Within r2SCAN meta-GGA, Y3Cu2Al (space group P4/mmm) is found to have an electronic density of states near the Fermi level (within about 0.2 eV) of 0.571 states/eV per atom. The (110) surface of TiRu3Al2 (space group P4/mmm) (8.5 Å film) was studied in r2SCAN+D3(BJ), where its electronic density of states near the Fermi level (within about 0.2 eV) equals 0.661 states/eV per atom. The (10-10) facet of Hf<sub>3</sub>Co<sub>2</sub>Au<sub>3</sub> (space group #189) (12.0 Å film) was studied in r2SCAN meta-GGA, where its electronic density of states near the Fermi level (within about 0.2 eV) equals 0.587 states/eV per atom. Within r2SCAN meta-GGA, the (110) facet of Ti<sub>4</sub>TaAl<sub>5</sub> (space group #10) (10.3 Å film) is found to have an electronic density of states near the Fermi level (within about 0.2 eV) of 0.841 states/eV per atom. The (100) facet of Ca<sub>2</sub>Mg<sub>5</sub>Y (space group #139) (13.3 Å film) was studied in HSE06 hybrid DFT (remark: doubtful), where its electronic density of states near the Fermi level (within about 0.2 eV) equals 0.530 states/eV per atom. Within DFT-LDA, Ni<sub>3</sub>Sn<sub>4</sub> (space group #166) is found to have an electronic density of states near the Fermi level (within about 0.2 eV) of 0.394 states/eV per atom. Within HSE06 hybrid DFT, the (100) facet of Ni<sub>7</sub>Al (space group #139) (5.2 Å film) (remark: doubtful: the cells may be in different spin or electronic states, so their differences needn't come from the stated change) is found to have an electronic density of states near the Fermi level (within about 0.2 eV) of 0.220 states/eV per atom, a DOS spin polarization near E<sub>F</sub> of 37.90 % and a max. atomic spin moment m<sub>s</sub> of 1.206 μB. Within r2SCAN meta-GGA, PtAgBi<sub>6</sub> (space group #148) is found to have an electronic density of states near the Fermi level (within about 0.2 eV) of 0.483 states/eV per atom, a G<sub>Hill</sub> of 8.36 GPa, a modulus of elasticity (Hill average) of 23.68 GPa, an elastic stiffness coefficient c<sub>11</sub> of 69.41 GPa, an elastic stiffness coefficient c<sub>12</sub> of 59.26 GPa and an elastic stiffness coefficient c<sub>13</sub> of 42.43 GPa. Within DFT (PBEsol), the (010) facet of RaN<sub>2</sub> (space group #15) (8.9 Å film) is found to have an electronic density of states near the Fermi level (within about 0.2 eV) of 0.558 states/eV per atom. The (10-10) facet of PtNi<sub>2</sub>Al<sub>3</sub> (space group #164) (3.6 Å film) was studied in HISS (remark: doubtful), where its electronic density of states near the Fermi level (within about 0.2 eV) equals 0.417 states/eV per atom. A (110) thin film of Mg<sub>3</sub>Zn<sub>2</sub>In (about 9 Å thick (on the ordered crystal's own axes), with Li for the outermost Mg) was studied in HSE06 hybrid DFT, where its electronic density of states near the Fermi level (within about 0.2 eV) equals 0.298 states/eV per atom. The (100) facet of Rb<sub>3</sub>O<sub>4</sub>F (space group #139) (4.0 Å film) was studied in DFT-LDA, where its electronic density of states near the Fermi level (within about 0.2 eV) equals 1.486 states/eV per atom. The (010) surface of SrRh2B2 (space group Fddd) (7.0 Å film) was studied in DFT (PBEsol), where its electronic density of states near the Fermi level (within about 0.2 eV) equals 0.414 states/eV per atom. Within DFT (PBEsol), a (001) thin film of AuAg<sub>4</sub> (about 10 Å thick ({100} on the underlying cubic axes)) is found to have an electronic density of states near the Fermi level (within about 0.2 eV) of 0.253 states/eV per atom. Within HSE06 hybrid DFT, the (110) facet of YPtPdIn (space group #216) (9.5 Å film) is found to have an electronic density of states near the Fermi level (within about 0.2 eV) of 0.416 states/eV per atom. The (010) facet of W<sub>3</sub>Mo<sub>2</sub>Ni (space group #38) (8.1 Å film) was studied in HSE06 hybrid DFT, where its electronic density of states near the Fermi level (within about 0.2 eV) equals 0.566 states/eV per atom. The (110) facet of ordered Hf<sub>0.5</sub>Ti<sub>1.5</sub>Pd (space group #99) (4.4 Å film) was studied in r2SCAN meta-GGA, where its electronic density of states near the Fermi level (within about 0.2 eV) equals 1.235 states/eV per atom. A (100) thin film of VRh<sub>8</sub> (about 8 Å thick ({110} on the underlying cubic axes)) was studied in r2SCAN meta-GGA, where its electronic density of states near the Fermi level (within about 0.2 eV) equals 1.115 states/eV per atom. The (10-10) facet of kotulskite (PdTe) (10.8 Å film) was studied in DFT (PBEsol), where its electronic density of states near the Fermi level (within about 0.2 eV) equals 0.471 states/eV per atom. Within DFT-LDA, a (100) thin film of Mg<sub>4</sub>CuZn (about 13 Å thick) is found to have an electronic density of states near the Fermi level (within about 0.2 eV) of 0.394 states/eV per atom. CrB-type WB was studied in DFT-LDA, where its electronic density of states near the Fermi level (within about 0.2 eV) equals 0.400 states/eV per atom and its average Fermi velocity equals 6.544 10⁵ m/s. A (110) thin film of RuPtNi<sub>2</sub>Al<sub>2</sub> (about 8 Å thick, with Ag for the outermost Al) was studied in optPBE-vdW, where its electronic density of states near the Fermi level (within about 0.2 eV) equals 1.015 states/eV per atom, its DOS spin polarization near E<sub>F</sub> equals -3.24 % and its max. atomic spin moment m<sub>s</sub> equals 0.395 μB. A 2D slab of 2H-NbTe<sub>2</sub> (1 layer) was studied in DFT-LDA, where its electronic density of states near the Fermi level (within about 0.2 eV) equals 1.211 states/eV per atom. The (001) facet of LaRuSn (space group #12) (19.9 Å film) was studied in BEEF-vdW, where its electronic density of states near the Fermi level (within about 0.2 eV) equals 0.504 states/eV per atom. The (10-10) facet of NiWP<sub>2</sub> (space group #194) (11.5 Å film) was studied in HSEsol, where its electronic density of states near the Fermi level (within about 0.2 eV) equals 0.344 states/eV per atom. Ti<sub>3</sub>GaN (space group #127) was studied in r2SCAN+SOC, where its electronic density of states near the Fermi level (within about 0.2 eV) equals 0.701 states/eV per atom. Ta2S (space group P4/nmm) was studied in DFT-LDA, where its electronic density of states near the Fermi level (within about 0.2 eV) equals 0.565 states/eV per atom. The (001) facet of La<sub>2</sub>Pd<sub>2</sub>Au<sub>3</sub> (space group #12) (6.7 Å film) was studied in HSEsol (remark: doubtful), where its electronic density of states near the Fermi level (within about 0.2 eV) equals 0.691 states/eV per atom. Within DFT (PBEsol), the (110) facet of PtAu<sub>5</sub>Ag<sub>4</sub> (space group #123) (8.1 Å film) (remark: doubtful) is found to have an electronic density of states near the Fermi level (within about 0.2 eV) of 0.401 states/eV per atom. The (100) facet of IrCo<sub>5</sub>Ni (space group #107) (6.3 Å film) was studied in BEEF-vdW, where its electronic density of states near the Fermi level (within about 0.2 eV) equals 1.182 states/eV per atom, its DOS spin polarization near E<sub>F</sub> equals -53.98 % and its max. atomic spin moment m<sub>s</sub> equals 1.873 μB. The (010) facet of Zr<sub>5</sub>C<sub>4</sub>N (space group #71) (7.0 Å film) was studied in DFT (PBEsol), where its electronic density of states near the Fermi level (within about 0.2 eV) equals 0.212 states/eV per atom. Within HSE12s, the (11-20) facet of Fe<sub>2</sub>PtNi (space group #166) (5.2 Å film) is found to have an electronic density of states near the Fermi level (within about 0.2 eV) of 0.292 states/eV per atom, a DOS spin polarization near E<sub>F</sub> of -25.33 % and a max. atomic spin moment m<sub>s</sub> of 3.498 μB.